Li2HfCl6 (space group P-31m) by r²SCAN+rVV10 => formation enthalpy -2.2 eV/atom
Hf3CuC2 (space group P63/mmc) by r2SCAN => formation enthalpy -0.7 eV/atom
Ac4O5S (space group P-3m1) by r²SCAN+rVV10 => formation enthalpy -3.6 eV/atom
rhombohedral MgZn$_3$O$_4$ (magnesium zinc oxide) (space group R3m) by r²SCAN+rVV10 => formation enthalpy -2.0 eV/atom
Ti2CoAl3 (space group P63/mmc) by r2SCAN => formation enthalpy -0.5 eV/atom
monoclinic Na$_3$K$_3$Sb$_2$O$_8$ (space group P2) by PBEsol => formation enthalpy -1.6 eV/atom
Rb4BaCa3Zr2O10 (space group C2) by r2SCAN => formation enthalpy -2.8 eV/atom
hexagonal ScGaO$_3$ (scandium gallium oxide) (space group P6$_3$/mmc) by r2SCAN => formation enthalpy -3.0 eV/atom
tetragonal intermetallic Ta$_9$W$_{12}$SnBi (space group P4/nmm) by r2SCAN => formation enthalpy -0.1 eV/atom
tetragonal GaAsO$_4$ (space group P-42$_1$m) by r2SCAN => formation enthalpy -1.6 eV/atom [experiment: GaAsO4 (P3121): formation enthalpy -240.6 kcal/mol, or -1.739 eV/atom (298 K)]
La2SnO2 (space group I4/mmm) by r²SCAN+rVV10 => formation enthalpy -2.8 eV/atom
monoclinic ThCd$_6$Cu$_{12}$Ge$_5$Te$_{24}$ (space group C2) by HSEsol => formation enthalpy -0.3 eV/atom
triclinic Y$_{16}$MnGa$_{15}$O$_{48}$ (yttrium manganese gallium oxide) (space group P-1) by r²SCANh => formation enthalpy -3.0 eV/atom
SrSc7As4S4 (space group R-3m) by r2SCAN => formation enthalpy -1.9 eV/atom
tetragonal ZnYAsO (space group P4/nmm) by HSE06 => formation enthalpy -2.0 eV/atom
tetragonal LaUO$_4$ (lanthanum uranium oxide) (space group I4$_1$/amd) by r2SCAN => formation enthalpy -3.7 eV/atom
cubic Bi$_4$Mn$_6$O$_{19}$ (bismuth manganese oxide) (space group I23) by SCAN => formation enthalpy -1.7 eV/atom
Hf4Ti2Os4Au3 (space group I4/mmm) by r2SCAN => formation enthalpy -0.6 eV/atom
tetragonal Cu$_2$VO$_4$ (copper vanadium oxide) (space group I4$_1$/amd) by r²SCAN+U => formation enthalpy -1.5 eV/atom
tetragonal BeTi$_3$Ge$_4$Sb$_2$ (space group P4/nmm) by r2SCAN => formation enthalpy -0.4 eV/atom
triclinic MgFeRu3Os2Al2Si7 (space group P-1) by r²SCAN+rVV10 => formation enthalpy -0.5 eV/atom
tetragonal Be$_3$Zr$_2$O$_7$ (beryllium zirconium oxide) (space group P-42$_1$m) by r2SCAN => formation enthalpy -3.2 eV/atom
Nd5Pt3 (space group P63/mcm) by r2SCAN => formation enthalpy -0.9 eV/atom
Hf5ZrN3 (space group C2/m) by r2SCAN => formation enthalpy -1.4 eV/atom